Ru(0001) (clean surface), reaction Hf(NMe2)4 → C8H23HfN4* + H* (by C-H scission; Hf(NMe2)4 = tetrakis(dimethylamido)hafnium) at a full inhibitor layer of ethanethiol (bound by EtSH → C2H5S* + ½ H2; 6.3 per nm²), 1.57 nm² cell, gas at 10 Pa by transition-state theory on r2SCAN+rVV10 (remark: not checked against measurements; a product has no bond to the surface, and might desorb; with estimated vibrations) -> common logarithm of the rate coefficient for the reverse process (per second) at 250 °C -1.9
InGaZnO4 in the amorphous phase, Ga atom (with a share of the trapped electrons; neighbours O at 1.91 and 1.98 Å; nearest metal Zn at 2.57 Å; 2.39 Å from the defect) at an O vacancy holding one H (charge -1; as H on metal; the missing O was bonded to 3 In and 1 Ga; nearest metals In at 2.1 Å, In at 2.3 Å, Ga at 2.4 Å, In at 2.6 Å and Ga at 3.7 Å) by r2SCAN meta-GGA (remark: a learned potential made the glass; metals trap two of the electrons, and in HSE06 such forms are almost never as stable as charge +1) -> increase in s-electron count within the atomic sphere relative to the same atom without the defect 0.32
amorphous Al2O3 with 7.2 OH per 100 Å² of surface, reaction O-[C5H15N2Si]* + MoO2Cl2 → O-MoO2Cl* + [C5H15N2Si]Cl at a full inhibitor layer of tris(dimethylamino)(methyl)silane (bound by SiMe(NMe2)3 + H* → SiC5H15N2* + C2H7N; 1.8 per nm²), less one molecule per cell,, 1.11 nm² cell, gas at 10 Pa by transition-state theory on rev-vdW-DF2//r2SCAN+rVV10 (remark: not checked against measurements; an unconfirmed saddle; one patch of a glass that a learned potential made; the slab has a lower form; with estimated vibrations) -> log10(net TOF / s⁻¹) at 250 °C, without competing reactions 0.6, log10(net TOF / s⁻¹) at 400 °C, without competing reactions 0.3, log10(net TOF / s⁻¹) at 550 °C, without competing reactions 0.1
RuTi (Pm-3m), Al migration by the vacancy mechanism, on Ru's site, paired with a vacancy of Ru by RPBE on r2SCAN geometries (remark: not checked against measurements; a structure wasn't relaxed in its final electronic state) -> solute–vacancy binding energy (positive = attractive) 0.03 eV
ZrN (Fm-3m, no. 225), γ-line for a rigid shift of 1/2[110] on the (001) plane by PBEsol on r2SCAN geometries (remark: not checked against measurements) -> unstable SFE with out-of-plane relaxation only 2612 mJ/m²
Ta_Li at the 180° (11-20) DW in R3c-LiNbO3, the Y wall, charge +4, defect at (0.25, 0.25, 0.25) of the non-polar parent's rhombohedral cell, one defect per 82 Å² of wall by LDA on r2SCAN+rVV10 geometries (remark: not checked against measurements) -> total barrier to moving the same area of domain wall with no defect present 0.141 eV
SrTiO3 glass, reaction Ti-O + H2O → Ti-OH + H-O of one molecule with one Ti-O bond, at one 1.78 Å bond picked as typical, with the attacked Ti bonded to 4 O, and the leaving O to 1 Ti and 3 Sr at angles of 99°, 108° and 133° to the bond by r2SCAN+rVV10 (remark: a learned potential made the glass; other bonds change too) -> ZPE correction to the energy of the unreacted molecule next to the bond (relative to the free gas and bare glass) 0.10 eV
bare MgO(100), C atom (bonded to H, N and 2 C; one of 2 alike) of intact adsorbed SiH3(NiPr2), coverage 0.71 per nm² by PBEsol ΔSCF on r2SCAN+rVV10 geometries (remark: its lab check passed, but had no case like this) -> C 1s binding energy (referenced to the vacuum level of the adsorbate-free surface, calibrated to one measured line) 289.88 eV
4H-SiC (P6_3mc, no. 186), tantalum substituting for carbon (TaC), 4H polytype, quasi-cubic (k) C site, charge +1, Ta relaxed off the site, no free-carrier scattering, 1e20 defects/cm³ by HSE06 (partly with r2SCAN force constants) + T-matrix and Boltzmann transport (remark: the same calculation in r2SCAN missed its lab check on dopants that give free carriers; the defect's scattering is probably a little low; from a small supercell, whose images affect the defect strongly) -> 300 K lattice thermal conductivity k_⊥c 107 W/m·K, κ_ph(300 K) along c 98.6 W/m·K
Si(111), with one H on each top Si atom, etch step (*Si)Si(OH)3 + H2O(g) → *SiH + Si(OH)4(g) (H2O breaking the last Si-Si back bond; once the site has reacted with 2 H2O), 1.15 nm² cell by transition-state theory on rev-vdW-DF2//r2SCAN+rVV10 (remark: r2SCAN+rVV10 missed its lab check on barriers) -> log10(r/s⁻¹) for barrier crossing per vacant site from the gas at 1 Torr and 25 °C -14.7, log10(r/s⁻¹) for barrier crossing per vacant site from the gas at 1 Torr and 250 °C -7.9, log10(r/s⁻¹) for barrier crossing per vacant site from the gas at 1 Torr and 600 °C -4.2, log10 of the rate constant in s⁻¹ for reaction from the adsorbed state at 25 °C -11.4, log10 of the rate constant in s⁻¹ for reaction from the adsorbed state at 250 °C -1.6, log10 of the rate constant in s⁻¹ for reaction from the adsorbed state at 600 °C 3.5
interstitial H in a stack of amorphous HfO2 sandwiched between TaN(001) electrodes, 2.1 Å from the electrode's outer plane at interface 1, 8.0×10¹³ per cm² by LAK (remark: one site in one model) -> number of electrons transferred from the defect to the electrode (Bader) -0.20, Bader effective charge of the H atom (negative = electrons gained) -0.62 e
low quartz (SiO2), arsenic–fluorine defect pair (AsSi–FO), charge +1, spin 1/2, about C1 symmetry, nucleus: F with 1 Si at 1.58 Å, part of the defect, 2.97 Å from the atom with the most spin by DD-PBE0 on HSE06 geometries (remark: this charge is never the stable one) -> ¹⁹F isotropic hyperfine interaction A_iso 6.50 MHz, b(¹⁹F) in A∥ = a + 2b 2.04 MHz, integrated spin magnetization in the atom's Voronoi volume 0.001 electrons